Within r²SCAN, an O atom (bonded to 1 In and 3 Zn; 3.12 Å from the defect) at an O vacancy (charge 0; the missing O was bonded to 4 Zn; nearest metals Zn at 1.7 Å, Zn at 1.8 Å, Zn at 2.0 Å, Zn at 2.1 Å and Zn at 2.8 Å) in amorphous In-Ga-Zn oxide (In:Ga:Zn = 1:1:4) (remark: not checked against measurements; a learned potential made the glass; with the core hole its sign may differ) is found to have an initial-state chemical shift of the O 1s binding energy from its mean in the defect-free film of -0.14 eV and a ΔEB(O 1s, initial state) with respect to the same site in the defect-free cell of -0.05 eV.
Within r²SCAN, an O atom (bonded to 1 In, 1 Ga and 1 Zn; to 2 In, 1 Ga and 1 Zn without the defect; 2.63 Å from the defect) at an O vacancy holding two H (charge +2; as one H on metal and a hydroxyl; the missing O was bonded to 2 In and 2 Zn; nearest metals Zn at 1.9 Å, Zn at 2.0 Å, In at 2.3 Å, In at 2.7 Å and Ga at 3.5 Å) in amorphous InGaZnO4 with a low mass density of 5.24 g cm⁻³ (remark: not checked against measurements; a learned potential made the glass; without the cell's charged background, about 0.2 eV higher per unit of positive charge; with the core hole its sign may differ) is found to have an initial-state chemical shift of the O 1s binding energy from its mean in the defect-free film of -0.01 eV and a ΔEB(O 1s, initial state) with respect to the same site in the defect-free cell of -0.51 eV.
Within r²SCAN, an O atom (neighbours Ga at 1.83 Å (which has 4 O), Zn at 1.89 Å (4 O), In at 2.05 Å (5 O)) in amorphous In-Ga-Zn-O (In:Ga:Zn = 1:2:1) (sample 2, generated by quenching, no defect introduced) (remark: not checked against measurements; a learned potential made the glass) is found to have an initial-state chemical shift of the O 1s binding energy from its mean in the defect-free film of -0.06 eV.
An O atom (bonded to 1 In, 2 Ga and 1 Zn; 3.31 Å from the defect) at interstitial H (charge -1; as H on metal; nearest metals Ga at 1.7 Å, Zn at 1.7 Å, In at 3.0 Å, Ga at 3.0 Å and In at 3.2 Å) in amorphous In-Ga-Zn oxide (In:Ga:Zn = 2:2:1) was studied in r²SCAN (remark: not checked against measurements; a learned potential made the glass; usually not the lowest form at this charge; includes a lasting rearrangement of the glass; without the cell's charged background, about 0.2 eV higher per unit of positive charge; with the core hole its sign may differ), where its initial-state chemical shift of the O 1s binding energy from its mean in the defect-free film equals 0.22 eV and its ΔEB(O 1s, initial state) with respect to the same site in the defect-free cell equals 0.00 eV.